Simulation summary

B3LYP-D4/C-PCM with no outer waters run on [Cr(NH3)2(H2O)4]3+ (solvent: water), octahedral, S = 3/2 finished: d(Cr–NH3) = 2.046 Å, shortest chromium–water bond length = 2.006 Å, max. chromium–water bond length r(Cr–O_w) = 2.032 Å